Simulation summary

Within optB88-vdW//r2SCAN+rVV10, the reaction [C4H7O]* + HfCl4 → Cl* + [C4H7O]HfCl3* at a full inhibitor layer of butanal (bound by butanal → C4H7O* + ½ H2; 5.9 per nm²) on bare Mo(110) (1.54 nm² cell) (remark: not checked against measurements; a higher saddle may lie on the way; an unconfirmed saddle) is found to have an apparent activation energy relative to the separated reactants of 1.06 eV and an activation barrier relative to the adsorbed state of 1.67 eV. Within HSE06-D3(BJ)//r2SCAN+rVV10, the reaction O-[C4H12NSi]* + HfCl4 → O-HfCl3* + [C4H12NSi]Cl at a full inhibitor layer of bis(dimethylamino)dimethylsilane (bound by SiMe2(NMe2)2 + H* → SiC4H12N* + C2H7N; 1.4 per nm²) on Cu2O(100) with 5.6 bridging OH/nm² (model of native copper oxide) (1.43 nm² cell) (remark: not checked against measurements) is found to have an apparent activation energy relative to the separated reactants of 0.57 eV, an activation barrier relative to the adsorbed state of 2.27 eV, a final-state energy with products adsorbed, relative to reactants at infinite separation of -1.03 eV and an overall reaction energy, separated reactants to separated products of -0.05 eV. Within rev-vdW-DF2//r2SCAN+rVV10, the reaction [C5H7O2]* + Hf(NMe2)4 → NMe2* + [C5H7O2]Hf(NMe2)3* (Hf(NMe2)4 = tetrakis(dimethylamido)hafnium) at a full inhibitor layer of acetylacetone (enol) (bound by Hacac + OH* → C5H7O2* + H2O; 3.6 per nm²), less one molecule per cell, on amorphous Al2O3 with 7.2×10¹⁴ OH/cm² (1.11 nm² cell) (remark: not checked against measurements; an unconfirmed saddle; one patch of a glass that a learned potential made; the slab has a lower form) is found to have an apparent activation energy relative to the separated reactants of 1.79 eV and an activation barrier relative to the adsorbed state of 2.41 eV. Within r2SCAN+rVV10, the reaction Mo(CO)3(cht·H)* + H2 → MoH(CO)3(cht·H)* + H* (with that H on an atom that held the fragment) on amorphous SiO2 with 4.1 OH per nm², carrying the product of O-H* + Mo(cht)(CO)3 → O-Mo(CO)3(cht·H)* (1.45 nm² cell) (remark: not checked against measurements; a lower path may exist; one patch of a glass that a learned potential made; the reference surface relaxed to a lower form; the slab has a lower form) is found to have an apparent activation energy relative to the separated reactants of 1.21 eV. The reaction O-H* + MoO2Cl2 → O-MoO2Cl* + HCl on TiN(111) + 1 ML O (next-layer N sites) + 1/3 ML H (on O) (0.93 nm² cell) was studied in r2SCAN+rVV10 (remark: this method missed its lab check on barriers; the path was followed in a higher electronic state), where its apparent activation energy relative to the separated reactants equals -0.33 eV. Within r2SCAN+rVV10, the reaction Ru(chd)(CO)3 → Ru(CO)3* + chd* (Ru(chd)(CO)3 = tricarbonyl(1,3-cyclohexadiene)ruthenium) on clean Cu(111) (0.88 nm² cell) (remark: this method missed its lab check on barriers; a lower path may exist; crowded by its periodic images) is found to have an apparent activation energy relative to the separated reactants of -1.08 eV and a largest barrier from a minimum on the path itself of 0.36 eV. The reaction Si-N + H2O → Si-OH + H-N of one molecule with one Si-N bond in Si40O40N18C10H14 model of amorphous SiOCN with 11 at.% hydrogen (at one 1.68 Å bond picked for a low transition state, with the attacked Si bonded to 3 O and 1 N, and the leaving N to 1 H and 2 Si at angles of 118° and 125° to the bond) was studied in rev-vdW-DF2 on r2SCAN+rVV10 geometries (remark: barely checked against measurements; the glass is a bond-switching model; probably about 0.2 eV too low, to judge by coupled cluster on molecules; the attacked bond doesn't fully break), where its TS energy (relative to the isolated molecule and bare glass) equals 0.21 eV and its barrier to reaction from the molecule's energetically most favourable state beside the bond equals 0.79 eV. The reaction N-H* + HfCp(NMe2)3 → N-Hf(C5H5)(NMe2)2* + HNMe2 (HfCp(NMe2)3 = (cyclopentadienyl)tris(dimethylamido)hafnium) at a full inhibitor layer of 1,2,4-triazole (bound by triazole + NH2* → C2H2N3* + NH3; 3.4 per nm²) on amorphous Si3N4 with 4.3 NH2 and 4.3 NH per nm² (1.16 nm² cell) was studied in r2SCAN+rVV10 (remark: not checked against measurements; an unconfirmed saddle; its edge-sharing tetrahedra may be unusually reactive; one patch of a glass that a learned potential made; the slab has a lower form), where its apparent activation energy relative to the separated reactants equals -0.24 eV, its activation barrier relative to the adsorbed state equals 0.62 eV and its inhibitor-induced shift in transition-state energy (inhibited minus uninhibited surface, each at its best site) equals 0.24 eV. The reaction O-H* + SiMe3(NMe2) → O-SiMe3* + HNMe2 (SiMe3(NMe2) = (dimethylamino)trimethylsilane) on hydroxylated monoclinic ZrO2(-111), with 4.5 bridging OH per nm² (1.33 nm² cell) was studied in HSE06-D3(BJ)//r2SCAN+rVV10 (remark: r2SCAN+rVV10 missed its lab check on barriers), where its apparent activation energy relative to the separated reactants equals -0.39 eV. The reaction Hf(NMe2)4 → Hf(NMe2)3* + NMe2* (Hf(NMe2)4 = tetrakis(dimethylamido)hafnium) at a full inhibitor layer of trimethylamine (bound by NMe3 → C3H8N* + ½ H2; 3.2 per nm²), less one molecule per cell, on bare Ru(0001) (1.57 nm² cell) was studied in rev-vdW-DF2//r2SCAN+rVV10 (remark: not checked against measurements; from a constrained structure, not a true saddle; the inhibitors move aside, over an unknown barrier), where its apparent activation energy relative to the separated reactants equals -0.01 eV, its activation barrier relative to the adsorbed state equals 0.85 eV and its inhibitor-induced shift in transition-state energy (inhibited minus uninhibited surface, each at its best site) equals 2.55 eV. The reaction Si-CH3 + HBr → Si-Br + CH4 of one molecule with one Si-CH3 bond in hydrogenated amorphous silicon carbon nitride (SiCN:H) with 39 at.% H (model composition Si36N22C28H54) (at one 1.88 Å bond picked for a low transition state, with the attacked Si bonded to 1 N and 3 C, and the leaving C to 3 H and 1 Si at angles of 106°, 112° and 116° to the bond) was studied in r2SCAN on r2SCAN+rVV10 geometries (remark: barely checked against measurements; the glass is a bond-switching model; probably about 0.2 eV too low, to judge by coupled cluster on molecules), where its TS energy (relative to the isolated molecule and bare glass) equals 0.95 eV and its barrier to reaction from the molecule's energetically most favourable state beside the bond equals 0.54 eV. Within rev-vdW-DF2//r2SCAN+rVV10, the reaction Hf(NMe2)4 → Hf(NMe2)3* + NMe2* (Hf(NMe2)4 = tetrakis(dimethylamido)hafnium) at a full inhibitor layer of benzaldehyde (bound by benzaldehyde → C7H5O* + ½ H2; 2.0 per nm²) on clean W(110) (1.48 nm² cell) (remark: not checked against measurements; from a constrained structure, not a true saddle; the inhibitors move aside, over an unknown barrier) is found to have an apparent activation energy relative to the separated reactants of 0.32 eV, an activation barrier relative to the adsorbed state of 1.00 eV and an inhibitor-induced shift in transition-state energy (inhibited minus uninhibited surface, each at its best site) of 3.32 eV. The reaction O-H* + MoO2Cl2 → O-MoO2Cl* + HCl at a full inhibitor layer of (dimethylamino)trimethylsilane (bound by SiMe3(NMe2) + H* → SiC3H9* + C2H7N; 2.5 per nm²) on amorphous Si2N2O (1.7 NH2/nm², 3.4 OH/nm², 3.4 NH/nm²) (1.18 nm² cell) was studied in r2SCAN+rVV10 (remark: not checked against measurements; its edge-sharing tetrahedra may be unusually reactive; one patch of a glass that a learned potential made; the slab has a lower form), where its apparent activation energy relative to the separated reactants equals 0.86 eV, its activation barrier relative to the adsorbed state equals 1.32 eV, its final-state energy with products adsorbed, relative to reactants at infinite separation equals 0.74 eV and its overall reaction energy, separated reactants to separated products equals 0.47 eV. Within ωB97M-V//r2SCAN+rVV10, the reaction [I]* + HfCl4 → Cl* + [I]HfCl3* at a full inhibitor layer of iodoethane (bound by EtI → C2H5* + I*; 1.7 per nm²), less one molecule per cell, on amorphous HfO2 with 6.7×10¹⁴ OH/cm² (1.19 nm² cell) (remark: not checked against measurements; one patch of a glass that a learned potential made) is found to have an apparent activation energy relative to the separated reactants of -0.39 eV, an activation barrier relative to the adsorbed state of 2.27 eV and an overall reaction energy, separated reactants to separated products of 0.19 eV. The reaction [C4H9O3P]H* + MoO2Cl2 → [C4H9O3P]MoO2Cl* + HCl at a full inhibitor layer of butylphosphonic acid (bound by BuPO3H2 + OH* → PC4H10O3* + H2O; 3.4 per nm²) on amorphous TiO2 with 4.1×10¹⁴ OH/cm² (1.46 nm² cell) was studied in r2SCAN+rVV10 (remark: not checked against measurements; from a constrained structure, not a true saddle; one patch of a glass that a learned potential made; the products lie above the transition state), where its apparent activation energy relative to the separated reactants equals -0.30 eV.